DFT results

compound	symmetry	theory	effective mass of electrons [m0]
ZrSn2S5Se	Cm	HISS	0.86